CF3 adsorption complex on clean Cu(111), 1.14 intact molecules per nm²; r2SCAN+rVV10; surface distortion energy 0.03 eV; adsorbate deformation energy 0.38 eV; interaction energy of the strained adsorbate and surface in the distortion/interaction analysis -2.07 eV; non-local dispersion part of the adsorption energy -0.23 eV; change in zero-point energy upon adsorption 0.00 eV; highest harmonic wavenumber of the adsorbate 1027 cm^-1
5-layer stack of WS2 in AbA BcB AbA BcB CaC stacking, stacking notation starts at the bottom, capitals mark anions; rev-vdW-DF2 (remark: not checked against measurements); mean on-site electrostatic potential of layer 2 with respect to that of layer 1 (layers labeled from the bottom) -51.4 mV; mean on-site electrostatic potential of layer 3 with respect to that of layer 2 (layers labeled from the bottom) 60.0 mV; mean on-site electrostatic potential of layer 4 with respect to that of layer 3 (layers labeled from the bottom) -60.9 mV; mean on-site electrostatic potential of layer 5 with respect to that of layer 4 (layers labeled from the bottom) -68.9 mV
Al2O3 (bulk) (space group R-3c), etch reaction 1/2 Al2O3(s) + 3 Hhfac(g) → Al(hfac)3(g) + 1.5 H2O(g); rev-vdW-DF2//r2SCAN+rVV10 (remark: only r2SCAN+rVV10 has a lab check's verdict); overall ΔE per removed atom -0.56 eV
Rh(cyclo[CCH2CH2CHCHCH2CH2CH])Cp adsorbed on Rh(211); rev-vdW-DF2 (remark: this method missed its lab check; some starts fell apart, so it may be short-lived); E_form (ref. Rh(s), CH4(g), H2(g)) 9.77 eV
F_O in amorphous In-Zn oxide (In:Zn = 1:2), in place of an O atom that was bonded to two Zn (1.95, 2.03 Å) and two In (2.12, 2.51 Å); HSE06 (relaxed in HSE06) (remark: a learned potential made the glass; not checked against measurements; one site in one model); O-vacancy filling reaction energy vs. ½F2 (q_empty = 0, q_filled = +1, E_F at CBM, favorable below zero) -4.51 eV; O-vacancy filling reaction energy vs. ½F2 (q_empty = +2, q_filled = +1, E_F at CBM, favorable below zero) -4.22 eV
gas-phase reaction SiMe3(OMe) → SiMe3 + OMe; a collision-limit estimate on r2SCAN-D4//PBE0-D3(BJ) (remark: not checked against measurements); upper bound on log10(k∞/s⁻¹) at 200 °C -31.6; upper bound on log10(k∞/s⁻¹) at 300 °C -22.8; upper bound on log10(k∞/s⁻¹) at 400 °C -16.7
Ge on Sn's site in free-standing monolayer 1T-SnSe2; HSE06 (remark: such sites, shapes and spins missed their lab check); total magnetic moment (spin only) in charge state 0 0.0 μB; shortest Ge–Se interatomic distance at charge 0 2.58 angstrom; atomic charge of Ge by Bader partitioning, total charge 0 1.14 e; total magnetic moment (spin only) in charge state -1 1 μB; shortest Ge–Se interatomic distance at charge -1 2.63 angstrom; atomic charge of Ge by Bader partitioning, total charge -1 1.04 e
Ge dangling bond (backed by two Si and one Ge) with added H near the interface of SiO2 on relaxed Si0.75Ge0.25(001), distance from interface 1 into the Si0.75Ge0.25: 0.9 Å; HISS (remark: one site in one model; a lower structure may be missing; the same calculation in HSE06 missed its lab check); binding energy with respect to atomic H (positive = exothermic binding), q = 0 → 0 3.34 eV; energy released on binding a free H atom when E_F lies at the top of the Si0.75Ge0.25 valence band 3.34 eV; hydrogen binding energy referenced to the isolated atom (Fermi energy at the center of the Si0.75Ge0.25 bandgap, positive if favorable) 3.34 eV; energy gain on capture of a neutral H atom from vacuum (Fermi level at the Si0.75Ge0.25 conduction-band minimum, positive if exothermic) 2.86 eV
bare W(110) versus amorphous Si3N4 with 4.3 NH2 and 4.3 NH per nm², initial uptake of HfCl4 after the inhibitor benzaldehyde (100 Pa; a layer with a one-molecule gap in each cell wherever it stays), precursor pressure of 10 Pa; transition-state theory on optB88-vdW//r2SCAN+rVV10 (no better than guessing on published processes) (remark: r2SCAN+rVV10 missed its lab check on sticking probabilities; first steps on ideal surfaces, not a film's selectivity; one patch of a glass that a learned potential made; the slab has a lower form; this approach missed its lab check on selectivity; uptake on Si3N4 may be too high; uptake on W(110) may be too high); lg of the substrate-to-substrate uptake rate ratio, W(110) divided by Si3N4, T = 150 °C 0.0; lg of the substrate-to-substrate uptake rate ratio, W(110) divided by Si3N4, T = 250 °C 0.0; lg of the substrate-to-substrate uptake rate ratio, W(110) divided by Si3N4, T = 350 °C 0.0
one niobium atom on an unsupported 1H-MoSe2 monolayer with a pair of selenium vacancies stacked directly above one another in the two faces; rev-vdW-DF2 on r2SCAN+rVV10 geometries (remark: the same calculation in r2SCAN+rVV10 missed its lab check); E_sheet + E_free atom − E_sheet+atom at the most stable site 5.97 eV; energy at the top of the pass-through barrier, relative to the atom far from the sheet -3.75 eV; energy of the most strongly bound site measured from the adatom state on the pristine sheet -3.51 eV; energy at the top of the pass-through path measured from the adatom state on the pristine monolayer -1.29 eV
the reaction AlH(CH3)2Cl* → AlH(CH3)2* + Cl* on Al-terminated RuAl(100); r2SCAN+rVV10//rev-vdW-DF2 (remark: the same calculation in rev-vdW-DF2 missed its lab check); activation energy from the adsorbed reactant 0.16 eV
SiI3OC(CH3)(CHC(CH3)(O))(a) → SiI2OC(CH3)(CHC(CH3)(O))(a) + I(a) on NiSi (111) with Ni/Si termination; rev-vdW-DF2 (remark: this method missed its lab check; the barrier may be too low, as DFT didn't follow the whole path); E_TS − E(gas-phase reactant) -2.31 eV
protonolysis channel of the gas-phase WF6 + (CH3)2NNH2 reaction leading to W(CH3N(CH3)NH)F5 + HF; ωB97M-V//ωB97X-D3(BJ) (remark: this method missed its lab check on activation energies); enthalpic barrier at 298 K from infinitely separated reactants along the singlet reaction path 63.5 kJ/mol
surface reaction cyclo[C(CH2)CHCHCHCH](ads) → cyclo[C(CH)CHCHCHCH](ads) + H(ads) on PtSi(011) (Si termination, b < a < c setting); rev-vdW-DF2 (remark: this method missed its lab check); activation energy from the adsorbed reactant 2.01 eV; E_TS − E(gas-phase reactant) -0.80 eV
gas-phase ion-pair formation e⁻ + AlH(OMe)2 → Al(OMe)2⁺ + H⁻ + e⁻; PBE0-D3(BJ)//ωB97X-D3(BJ) (remark: not checked against measurements); reaction threshold energy from thermochemistry at 0 K 9.82 eV
solid Ga(C3H9As)I3 (C3H9As has SMILES C[As](C)C), molecular crystal, space group P-1; PBE0-D4//rev-vdW-DF2 (remark: the same calculation in rev-vdW-DF2 missed its lab check on differences between like compounds); electronic energy change on sublimation (no vibrational terms) 125.2 kJ/mol; ΔH_subl at T = 298 K 120.8 kJ/mol; D4 dispersion correction to the static sublimation energy 114.3 kJ/mol
amorphous InGaZnO4 with 6.9 OH per nm², O atom (bonded to 2 H, and to Ga of the surface; donating an H bond to O) of intact adsorbed H2O, coverage 0.86 per nm²; PBEsol ΔSCF on r2SCAN+rVV10 geometries (remark: not checked against measurements; one small patch, and a learned potential made the glass; the surface is metastable, as it has a lower form); ΔE_B(O 1s) relative to O bound to 2 H in H2O(g) -2.34 eV
electron-attachment-induced cleavage of vapor-phase RuI(CO)4 into neutral Ru(CO)4 and the atomic iodine anion; PBE0-D3(BJ)//ωB97X-D3(BJ) (remark: not checked against measurements); reaction threshold energy from thermochemistry at 0 K -0.97 eV
iridium (Ir) (space group Fm-3m, cubic), free-standing wire, 1.24 nm across and running along [110],, longitudinal transport at 300 K, 23 atoms per period; r²SCAN (remark: not checked against measurements; magnetic here, unlike the bulk, perhaps spuriously; functionals differ widely on its moments; its moments gain little, and may vanish with more k-points; a lower magnetic state may have been missed); conductance in the ballistic limit (Fermi energy shifted by -0.2 eV) 25.8 G₀; conductance in the ballistic limit (Fermi energy shifted by -0.1 eV) 26.2 G₀; conductance in the ballistic limit (Fermi energy shifted by +0.1 eV) 27.0 G₀; conductance in the ballistic limit (Fermi energy shifted by +0.2 eV) 25.7 G₀
gaseous PH2(CF3), name: (trifluoromethyl)phosphine; CCSD(T)//ωB97X-D3(BJ) (remark: not checked against measurements; the ion is at best metastable); EA_ad -0.67 eV; VDE of the anion 1.11 eV
an adlayer of CHC on Mo(110), 1.12 nm² cell; optB88-vdW//rev-vdW-DF2 (remark: a forced packing, past saturation); E_form per adsorbate (mean, 8.0 nm⁻², reference states CH4(g), H2(g)) 2.02 eV
α-cristobalite SiO2(101) slab with single (Q3) silanols at a coverage of 4.9 nm⁻², Cl atom (in BClH2N; bonded to B) of the adsorbed product of the step O-BCl2* + NH3 → O-BCl(NH2)* + HCl (earlier: BCl3 binds at O-H and loses Cl as HCl), adsorbed at a surface density of 0.61 × 10¹⁴ per cm²; PBEsol ΔSCF on r2SCAN+rVV10 geometries (remark: not checked against measurements; the product may have lower forms); Cl 2p3/2 core-level shift with respect to B-bound Cl in gaseous BCl3 -1.08 eV
iPr-amd adsorbed on Co/Si-terminated CoSi2(110), iPr-amd: N,N'-diisopropylacetamidinate; optB88-vdW//rev-vdW-DF2 (remark: the same calculation in rev-vdW-DF2 missed its lab check); formation energy relative to CH4(g), NH3(g) and H2(g) 4.86 eV
gaseous WOCl2; ωB97M-V//ωB97X-D3(BJ) (remark: the singlet is spin-contaminated, so the true gap may be twice this; strong spin-orbit coupling is left out); E(singlet) − E(triplet) 9.3 kJ/mol